formula, symmetry, case, method, remark, result
Y4HfRu, No. 123, -, PBEsol+DMFT, -, largest persistent d-electron local moment in the paramagnet 0.072 Bohr magnetons; largest instantaneous d-shell magnetic moment 1.451 Bohr magnetons; quasiparticle mass enhancement 1.007
ZrTi3N4, I4/mmm, -, PBEsol+DMFT, -, largest persistent d-electron local moment in the paramagnet 0.108 Bohr magnetons; largest instantaneous d-shell magnetic moment 1.442 Bohr magnetons; quasiparticle mass enhancement 1.193
RbNaTiO3, Cmcm, -, PBEsol+DMFT, -, largest persistent d-electron local moment in the paramagnet 0.024 Bohr magnetons; largest instantaneous d-shell magnetic moment 1.208 Bohr magnetons
Ti2TaW5, No. 12, -, PBEsol+DMFT, -, largest persistent d-electron local moment in the paramagnet 0.157 Bohr magnetons; largest instantaneous d-shell magnetic moment 1.592 Bohr magnetons; quasiparticle mass enhancement 1.063
Cu2OSe, No. 122, -, PBEsol+DMFT, -, largest persistent d-electron local moment in the paramagnet 0.011 Bohr magnetons; largest instantaneous d-shell magnetic moment 0.401 Bohr magnetons; quasiparticle mass enhancement 1.007
TaRhCo4, No. 216, -, PBEsol+DMFT, -, largest persistent d-electron local moment in the paramagnet 0.547 Bohr magnetons; largest instantaneous d-shell magnetic moment 1.527 Bohr magnetons; quasiparticle mass enhancement 1.765
NbBSe, R-3m, -, PBEsol+DMFT, -, largest persistent d-electron local moment in the paramagnet 0.044 Bohr magnetons; largest instantaneous d-shell magnetic moment 1.681 Bohr magnetons; quasiparticle mass enhancement 1.055
ScTiMn4, No. 216, (111) in-plane biaxial strain of -2%, PBEsol+DMFT, -, largest persistent d-electron local moment in the paramagnet 0.697 Bohr magnetons; largest instantaneous d-shell magnetic moment 2.129 Bohr magnetons; quasiparticle mass enhancement 1.591
Mn2CoZn, P4mm, at 2.5 GPa, PBEsol+DMFT, -, largest persistent d-electron local moment in the paramagnet 3.416 Bohr magnetons; largest instantaneous d-shell magnetic moment 3.581 Bohr magnetons
PtNi2Al, No. 119, -, PBEsol+DMFT, -, largest persistent d-electron local moment in the paramagnet 0.297 Bohr magnetons; largest instantaneous d-shell magnetic moment 1.022 Bohr magnetons; quasiparticle mass enhancement 1.784
CsAuMnTe2, No. 67, -, PBEsol+DMFT, not the ground state, largest persistent d-electron local moment in the paramagnet 4.818 Bohr magnetons; largest instantaneous d-shell magnetic moment 4.837 Bohr magnetons
Ni7Ge, No. 225, "under biaxial strain of +3.6% in the (001) plane, other dimensions fixed", PBEsol+DMFT, -, largest persistent d-electron local moment in the paramagnet 0.340 Bohr magnetons; largest instantaneous d-shell magnetic moment 1.050 Bohr magnetons; quasiparticle mass enhancement 2.147
MnGa4, Im-3m, at 2 GPa, PBEsol+DMFT, -, largest persistent d-electron local moment in the paramagnet 0.651 Bohr magnetons; largest instantaneous d-shell magnetic moment 1.990 Bohr magnetons; quasiparticle mass enhancement 1.691
ordered Zr0.5Ti2.5O, No. 44, -, PBEsol+DMFT, -, largest persistent d-electron local moment in the paramagnet 0.102 Bohr magnetons; largest instantaneous d-shell magnetic moment 1.611 Bohr magnetons; quasiparticle mass enhancement 1.198
CuC4N2H4Cl2, No. 12, under 3 GPa pressure, PBEsol+DMFT, -, largest persistent d-electron local moment in the paramagnet 0.724 Bohr magnetons; largest instantaneous d-shell magnetic moment 0.869 Bohr magnetons
V4SiS8, F-43m, on the lattice of V4SiSe8, PBEsol+DMFT, -, largest persistent d-electron local moment in the paramagnet 0.909 Bohr magnetons; largest instantaneous d-shell magnetic moment 1.988 Bohr magnetons; quasiparticle mass enhancement 2.342
V2CO, No. 160, -, PBEsol+DMFT, -, largest persistent d-electron local moment in the paramagnet 0.261 Bohr magnetons; largest instantaneous d-shell magnetic moment 1.786 Bohr magnetons; quasiparticle mass enhancement 1.335
Hf2Ta3VC6, No. 164, -, PBEsol+DMFT, -, largest persistent d-electron local moment in the paramagnet 0.247 Bohr magnetons; largest instantaneous d-shell magnetic moment 1.790 Bohr magnetons; quasiparticle mass enhancement 1.113
FePt, No. 129, -, PBEsol+DMFT, -, largest persistent d-electron local moment in the paramagnet 2.203 Bohr magnetons; largest instantaneous d-shell magnetic moment 2.602 Bohr magnetons
PtNiSi, No. 216, -, PBEsol+DMFT, -, largest persistent d-electron local moment in the paramagnet 0.073 Bohr magnetons; largest instantaneous d-shell magnetic moment 0.970 Bohr magnetons; quasiparticle mass enhancement 1.190
V3N, No. 182, lattice fixed to that of Fe3N, PBEsol+DMFT, -, largest persistent d-electron local moment in the paramagnet 0.213 Bohr magnetons; largest instantaneous d-shell magnetic moment 1.821 Bohr magnetons; quasiparticle mass enhancement 1.287
YFe2Si2, I4/mmm, -, PBEsol+DMFT, -, largest persistent d-electron local moment in the paramagnet 0.371 Bohr magnetons; largest instantaneous d-shell magnetic moment 1.706 Bohr magnetons; quasiparticle mass enhancement 1.424
PtRhB2, I-4m2, at 4.5 GPa, PBEsol+DMFT, -, largest persistent d-electron local moment in the paramagnet 0.102 Bohr magnetons; largest instantaneous d-shell magnetic moment 1.250 Bohr magnetons; quasiparticle mass enhancement 1.091
FeB-type TiSi, No. 62, -, PBEsol+DMFT, -, largest persistent d-electron local moment in the paramagnet 0.096 Bohr magnetons; largest instantaneous d-shell magnetic moment 1.638 Bohr magnetons; quasiparticle mass enhancement 1.137